bare Cu(100), surface Cu atom (bonded to 8 Cu, and to O of the adsorbate; 0.1 Å above the adsorbate-free surface's top heavy atom) beside intact adsorbed acetic acid, coverage 0.99 per nm²
functional: RPBE ΔSCF on r2SCAN+rVV10 geometries
core-level Cu 2p3/2 binding energy (from the Fermi level, calibrated to one measured line): 932.38 eV
core-level Cu 2p3/2 binding-energy shift (relative to the substrate's own line): -0.43 eV